{"formula": "gaseous HfH2", "xc": "PBE0-D3(BJ)", "dipole moment [D]": 1.27, "HOMO energy [eV]": -5.22, "computed HOMO-LUMO gap [eV]": 3.39, "zero-point energy [kJ/mol]": 23.9, "standard entropy at 298 K [J/(mol K)]": 235, "harmonic wavenumber of the strongest infrared band [cm-1]": 1677}